First-principles data

We ran RPBE on rescaled r2SCAN geometries on a free-standing 0.46 nm thick (010) film of RhSi (space group Pnma) (3 atomic layers, 300 K, current along [001]) (remark: not checked against measurements; functionals differ widely on its moments) and found that its ballistic conductance normalised to width is 3.51 G₀/nm, its area-normalized ballistic conductance is 0.580 ×10¹⁵ S/m², its ballistic conductance per unit area normalised by its bulk value is 2.55, its conductivity relative to bulk at the same constant relaxation time is 2.62 and its G↑/(G↑ + G↓) in the ballistic limit (↑ = majority spin) is 55 %.

We ran HSE06 on r2SCAN geometries on an O atom (bonded to 2 In and 2 Zn; 2.86 Å from the defect) at an O vacancy with one H 3.2 Å away (charge -1; as H on metal; the missing O was bonded to 1 In, 1 Ga and 1 Zn; the metals nearest to the vacant site are In at 1.7 Å, In at 2.0 Å, In at 2.3 Å, Zn at 2.3 Å and Zn at 3.7 Å) in amorphous oxide with a metal composition of In:Ga:Zn = 5:1:6 (remark: such values missed their lab check; a learned potential made the glass; the structure isn't a minimum in HSE06; metals trap two of the electrons, and in HSE06 such forms are almost never as stable as charge +1) and found that its electric quadrupole coupling constant C_Q of the O-17 nucleus is 4.75 MHz.

When a Hf atom (in C6H18HfN3; bonded to 3 N, and to As of the surface) of the adsorbed product of the step Hf(NMe2)4 → Hf(NMe2)3* + NMe2* on clean (110)-oriented InAs surface (areal coverage of 0.64 per square nanometer) is calculated with PBEsol ΔSCF on r2SCAN+rVV10 geometries (remark: not checked against measurements; the product may have lower forms; less sure for a transition metal in a compound), the Hf 4f7/2 BE shift vs. Hf coordinated by 4 N in a free TDMAH molecule is -0.04 eV.

When the reaction Ni(EtCp)2(g) + 28 O3(g) → Ni(s) + 14 CO2(g) + 9 H2(g) + 28 O2(g) is calculated with ωB97M-V with measured sublimation enthalpies (remark: this method missed its lab check), the reaction enthalpy at 298 K is -110.85 eV.

When Pca2₁ ZrO2 with Ge on 6.25% and Ti on 6.25% of the cation sites (fully relaxed Zr28Ge2Ti2O64 supercell, one special quasi-random structure) is calculated with hybrid DFT (HSE06) (remark: not checked against measurements; the polar phase is strongly distorted), the calculated band gap E_g (counting any defect levels) is 5.01 eV.

When the SiH2(NH2)-H + HO2⁻ reaction in water oxidizing the Si-H bond (cluster model of hydrogen-rich nitride or polysilazane) (stepwise oxidation mechanism, 3 additional explicit waters, etchant concentration 1 mol/L) is calculated with ωB97M-V/C-PCM//B3LYP-D4 (remark: this method missed its lab check; probably too high, as this functional overestimates saddles with a long O-O bond), the Gibbs energy of the fourth transition state relative to the separated reactants (H-O forms, Si-H breaks and O-O breaks, 25 °C) is 50.1 kJ/mol.

When the reaction SiH3N(CH3)2* → SiH2N(CH3)2* + H* on Si-terminated tetragonal WSi2(112) precovered with 12.9 O per nm² (1.24 nm² cell) is calculated with r2SCAN+rVV10//rev-vdW-DF2 (remark: the same calculation in rev-vdW-DF2 missed its lab check on clean surfaces' barriers; the surface itself rearranges; may include a further rebuilding of the surface; any barrier to entering the layer is left out), the TS energy vs. gas-phase reactant is -0.28 eV.

We ran transition-state theory on r2SCAN+rVV10 on the reaction Si-OH + CH3OH → Si-OCH3 + H2O of one molecule with one Si-OH bond in amorphous SiO2 with one OH group to six Si (modelled as Si36O75H6) (at one 1.61 Å bond picked for a low transition state, with the attacked Si bonded to 4 O, and the leaving O to 1 H and 1 Si at an angle of 120° to the bond) (remark: not checked against measurements; the glass is a bond-switching model; no tunnelling or back reaction) and found that its log10 of the pre-exponential factor in s⁻¹ at 25 °C, including the zero-point contribution is 14.4, its intrinsic rate constant at 400 °C with the molecule in place at the bond (log10 of the value in s⁻¹) is 6.7, its log10 of the reaction rate per bond in s⁻¹ at 400 °C, in equilibrium with the gas at 1 bar is 0.6, its log10 of the pre-exponential factor in s⁻¹ at 400 °C, including the zero-point contribution is 13.6, its intrinsic rate constant at 900 °C with the molecule in place at the bond (log10 of the value in s⁻¹) is 9.4 and its log10 of the reaction rate per bond in s⁻¹ at 900 °C, in equilibrium with the gas at 1 bar is 2.2.